First-principles data

PBEsol run on Rh3Cu4 (#139), (110) surface, film 9.4 angstroms in thickness finished: surface energy = 2.3 J/m²
r2SCAN+D4 run on rutile MgF2 (P42/mnm), (110) surface, 16.4 Å film finished: surface energy = 0.9 J/m²
PBEsol run on La2Zr2O5Te2 (#139), (101) surface, film 12.2 angstroms in thickness finished: surface energy = 0.8 J/m²
r2SCAN+rVV10 run on Ga2BN3 (#44), (100) surface, film 8.8 angstroms in thickness (remark: doubtful: it includes the strain energy of another functional's geometry) finished: surface energy = 1.8 J/m²
r²SCAN run on Ti2VFe (#123), (110) surface, film 6.2 angstroms in thickness (remark: doubtful) finished: surface energy = 2.0 J/m²
r2SCAN+D3(BJ)+SOC run on ordered ScP0.5As0.5 (#166), (11-20) surface, film 9.4 angstroms in thickness (remark: doubtful: it includes the strain energy of another functional's geometry) finished: surface energy = 1.9 J/m²
MACE-MPA-0 (machine-learned potential) run on Sr2PtZn (#11), (010) surface, film 8.8 angstroms in thickness finished: surface energy = 0.6 J/m²
PBEsol run on Sc4AgIn2Ga (#166), (10-10) surface, film 4.2 angstroms in thickness finished: surface energy = 1.3 J/m²